{"formula": "Hf1 V4 W1", "sg": "F-43m, #216", "xc": "r²SCAN", "dip position in the reflection spectrum [nm]": 390, "dip reflectance [%]": 53}
{"formula": "Ni1 Y1 Zn1", "sg": "P-62m, #189", "xc": "r²SCAN", "dip position in the reflection spectrum [nm]": 550, "dip reflectance [%]": 53}
{"formula": "CaNbRh2", "sg": "P4/mmm", "xc": "r²SCAN", "dip position in the reflection spectrum [nm]": 670, "dip reflectance [%]": 47}
{"formula": "Au1 Er1 In1", "sg": "P-62m, #189", "xc": "r²SCAN", "dip position in the reflection spectrum [nm]": 480, "dip reflectance [%]": 45}
{"formula": "Ni2ZnAl", "sg": "P4/mmm", "xc": "r²SCAN", "dip position in the reflection spectrum [nm]": 400, "dip reflectance [%]": 29}
{"formula": "Pt7 Y1", "sg": "Fm-3m, #225", "xc": "r²SCAN", "dip position in the reflection spectrum [nm]": 420, "dip reflectance [%]": 48}
{"formula": "Au5 Pt1 Sc6", "sg": "Immm, #71", "xc": "r²SCAN", "dip position in the reflection spectrum [nm]": 490, "dip reflectance [%]": 22}
{"formula": "La5Ir2Zn5", "sg": "C2/m", "xc": "r²SCAN", "dip position in the reflection spectrum [nm]": 500, "dip reflectance [%]": 44}
{"formula": "bcc Ra", "xc": "r²SCAN", "dip position in the reflection spectrum [nm]": 710, "dip reflectance [%]": 55}
{"formula": "CaLa2Sb2", "sg": "P4/mbm", "xc": "r2SCAN+rVV10", "dip position in the reflection spectrum [nm]": 670, "dip reflectance [%]": 36}
{"formula": "Ba1 In3 Zn1", "sg": "I4mm, #107", "xc": "r²SCAN", "dip position in the reflection spectrum [nm]": 560, "dip reflectance [%]": 56}
{"formula": "Al3 Cu12 Zn1", "sg": "P4/mmm, #123", "xc": "r²SCAN", "dip position in the reflection spectrum [nm]": 520, "dip reflectance [%]": 39}
{"formula": "Au1 Ir4 Nb5", "sg": "P4/mmm, #123", "xc": "r²SCAN", "dip position in the reflection spectrum [nm]": 720, "dip reflectance [%]": 49}
{"formula": "Ge1 Li1 Mg1 Pt1", "sg": "F-43m, #216", "xc": "r²SCAN", "dip position in the reflection spectrum [nm]": 560, "dip reflectance [%]": 12}
{"formula": "YPd2Ga", "sg": "R-3m", "xc": "r²SCAN", "dip position in the reflection spectrum [nm]": 400, "dip reflectance [%]": 33}
{"formula": "Ti2Pt2Ag", "sg": "P4/mbm", "xc": "r²SCAN", "dip position in the reflection spectrum [nm]": 420, "dip reflectance [%]": 41}